Computed values

According to G0W0 from r2SCAN, with spin-orbit coupling where it matters, averaged at 300 K, over all directions, 2H-SiC in P63mc has a ⟨mh*⟩ (G₀W₀) of 1.18 m_0. Experimentally, SiC (α, hexagonal, P63mc) has a hole mass of 1 m_e.

According to r2SCAN+D4, trigonal Zr4P3Te2 in P-3m1, #164 has a formation energy from the elements of -1.39 eV per atom.